crystal; space group; case; functional; mean of the two principal surface stresses (tension positive) [N/m]
NiCoSi4(101); P4/mmm; 2 Si termination above CoNi; r²SCAN; 0.5